| Compound | Space group | Case | Method | Remark | Result |
|---|---|---|---|---|---|
| zinc-blende Si$_{0.5}$Ge$_{0.5}$ | - | silicon self-interstitial (Si$_\text{i}$), an ordered alloy, charge -1, spin 1/2, about C1 symmetry, nucleus: Si with 4 Ge at 2.38 to 2.40 Å, 5.17 Å from the atom with the most spin, the higher in isotropic coupling's size of 2 such | hybrid DFT (HSE06) | the state is in doubt; probably depends on the cell's size | Voronoi spin population of the atom 0.011 electrons; N$_s$↑ − N$_s$↓ in the atom's PAW sphere 0.004 electrons; spin-up minus spin-down p occupation in the atom's PAW sphere 0.002 electrons |
| 4H-SiC | - | magnesium–hydrogen defect pair (Mg$_\text{Si}$–H$_\text{i}$), 4H polytype, charge 0, spin 1/2, on the quasi-cubic site of Si, about C1 symmetry, nucleus: Mg with 1 H at 1.75 Å and 5 C at 2.00 to 2.60 Å, part of the defect, 2.07 Å from the atom with the most spin | PBEsol on HSE06 geometries | - | Voronoi spin population of the atom 0.041 electrons |
| beta-Si$_3$N$_4$ | P6$_3$/m | substitutional germanium impurity at the nitrogen site (GeN), charge 0, spin 1/2, on the N site with 3 Si at a mean 1.73 Å, about C3h symmetry, nucleus: Si with 4 N at 1.71 to 1.74 Å, 4.4 Å from the atom with the most spin, mean of 6 alike | DD-PBE0 on HSE06 geometries | this charge is never the stable one | Voronoi spin population of the atom 0.002 electrons |
| c-Si | - | cadmium in an interstitial position (Cd$_\text{i}$), charge +1, spin 1/2, about Td symmetry, nucleus: Si with 4 Si at 2.35 to 2.36 Å, 4.72 Å from the atom with the most spin, mean of 4 alike | DD-PBE0 on HSE06 geometries | this charge is never the stable one; probably depends on the cell's size | Voronoi spin population of the atom 0.003 electrons |
| diamond-cubic Ge | Fd-3m | vacancy of Ge, at the measured lattice, charge -1, spin 1/2, about Cs symmetry, nucleus: Ge with 3 Ge at 2.49 Å, with the most spin | r2SCAN on HSE06 geometries | probably depends on the cell's size; sensitive to the k-mesh | Voronoi spin population of the atom 0.260 electrons |
| Si$_2$N$_2$O | Cmc2$_1$ | substitutional copper impurity at the silicon site (CuSi), charge 0, spin 3/2, about C1 symmetry, nucleus: Si with 1 O at 1.62 Å and 3 N at 1.71 to 1.73 Å, 3.16 Å from the atom with the most spin | r2SCAN on HSE06 geometries | - | Voronoi spin population of the atom 0.001 electrons |
| monoclinic HfO2 | P21/c | Al on Hf's site, charge +1, spin 1, about C1 symmetry, nucleus: O with 3 Hf at 2.05 to 2.15 Å, 4.65 Å from the atom with the most spin | r2SCAN on HSE06 geometries | a lower, rearranged state exists | Voronoi spin population of the atom 0.105 electrons |
| quartz (SiO$_2$) | P3$_2$21 | tin–vacancy defect pair (SnSi–VO), charge +1, spin 1/2, about C1 symmetry, nucleus: Si with 4 O at 1.60 to 1.62 Å, 3.29 Å from the atom with the most spin | PBEsol on HSE06 geometries | this charge is never the stable one | Voronoi spin population of the atom 0.006 electrons |
| α-quartz GeO$_2$ | P3$_1$21 | substitutional nitrogen impurity at the oxygen site (NO), charge 0, spin 1/2, about C1 symmetry, nucleus: N with 2 Ge at 1.82 to 1.83 Å, part of the defect and with the most spin | r2SCAN on HSE06 geometries | - | Voronoi spin population of the atom 0.913 electrons |
| HfSiO$_4$ | I4$_1$/amd | hafnium vacancy (VHf), charge +2, spin 1, about C2 symmetry, nucleus: Hf with 8 O at 2.11 to 2.29 Å, 4.23 Å from the atom with the most spin, mean of 2 alike | r2SCAN on HSE06 geometries | the state is in doubt | Voronoi spin population of the atom 0.000 electrons |
| 3C-GaP | - | gallium–phosphorus divacancy (VGa–VP), charge -3, spin 1/2, about Cs symmetry, nucleus: P with 4 Ga at 2.34 to 2.42 Å, 5.77 Å from the atom with the most spin, mean of 2 alike | r2SCAN on HSE06 geometries | - | Voronoi spin population of the atom 0.037 electrons |
| C | Fd$\bar{3}$m | substitutional fluorine dopant (FC), charge -1, spin 1, about C3v symmetry, nucleus: C with 4 C at 1.54 to 1.55 Å, 2.51 Å from the atom with the most spin, mean of 3 alike | r2SCAN on HSE06 geometries | - | Voronoi spin population of the atom 0.014 electrons |
| zinc-blende InP | F-43m | vacancy of In next to a vacancy of P, charge -1, spin 1/2, about C3v symmetry, nucleus: In with 4 P at 2.56 to 2.58 Å, 4.01 Å from the atom with the most spin, mean of 6 alike | hybrid DFT (HSE06) | this charge is never the stable one | Voronoi spin population of the atom 0.006 electrons; N$_s$↑ − N$_s$↓ in the atom's PAW sphere 0.001 electrons; spin-up minus spin-down p occupation in the atom's PAW sphere 0.003 electrons; d-projected spin magnetization within the atom's PAW sphere 0.001 electrons |
| wurtzite ZnO | P63mc | vacancy of Zn, charge -1, spin 1/2, about Cs symmetry, nucleus: Zn with 4 O at 1.96 to 1.98 Å, 4.82 Å from the atom with the most spin, mean of 2 alike | DD-PBE0 on HSE06 geometries | - | Voronoi spin population of the atom 0.001 electrons |
| InGaZnO$_4$ | P2/m | hafnium–oxygen defect pair (Hf$_\text{In}$–O$_\text{i}$), Ga and Zn ordered in rows, charge +2, spin 1/2, on the In site with 6 O at a mean 2.19 Å, about Cs symmetry, nucleus: O with 1 O at 1.32 Å, 1 Ga at 2.22 Å and 1 Hf at 2.30 Å, part of the defect and with the most spin | r2SCAN on HSE06 geometries | - | Voronoi spin population of the atom 0.472 electrons |
| HfZrO4 | Pc | interstitial N, polar orthorhombic phase, Hf and Zr in alternate (001) planes, charge -2, spin 1/2, about C1 symmetry, nucleus: Hf with 8 O at 2.06 to 2.34 Å, 4.07 Å from the atom with the most spin | hybrid DFT (HSE06) | this charge is never the stable one | Voronoi spin population of the atom 0.020 electrons; N$_s$↑ − N$_s$↓ in the atom's PAW sphere 0.001 electrons; spin-up minus spin-down p occupation in the atom's PAW sphere 0.002 electrons; d-projected spin magnetization within the atom's PAW sphere 0.020 electrons |
| rutile SnO2 | P42/mnm | N on O's site, charge +1, spin 1, about Cs symmetry, nucleus: Sn with 5 O at 2.00 to 2.07 Å and 1 N at 2.16 Å, 2.16 Å from the atom with the most spin | PBEsol on HSE06 geometries | this charge is never the stable one | Voronoi spin population of the atom -0.004 electrons |
| wurtzite GaN | P63mc | Ni on Ga's site, charge 0, spin 3/2, about C3v symmetry, nucleus: Ni with 4 N at 1.94 to 1.95 Å, part of the defect and with the most spin | hybrid DFT (HSE06) | - | Voronoi spin population of the atom 1.977 electrons; N$_s$↑ − N$_s$↓ in the atom's PAW sphere -0.002 electrons; spin-up minus spin-down p occupation in the atom's PAW sphere 0.054 electrons; d-projected spin magnetization within the atom's PAW sphere 1.842 electrons |